DFT results

tetragonal ordered VW0.5Mo2.5 (I4/mmm) / r2SCAN meta-GGA / n(V 3d) per atom summed over filled states 3.8 / barycentre of the filled part of the V 3d band referenced to the Fermi energy -1.80 eV / n(W 5d) per atom summed over filled states 4.9 / barycentre of the filled part of the W 5d band referenced to the Fermi energy -2.88 eV / n(Mo 4d) per atom summed over filled states 5.2 / barycentre of the filled part of the Mo 4d band referenced to the Fermi energy -2.62 eV
tetragonal HfTiNi2Cu2Al2 (P-4m2) / r2SCAN meta-GGA / n(Cu 3d) per atom summed over filled states 9.7 / barycentre of the filled part of the Cu 3d band referenced to the Fermi energy -3.73 eV / n(Al 3p) per atom summed over filled states 2.7 / barycentre of the filled part of the Al 3p band referenced to the Fermi energy -3.35 eV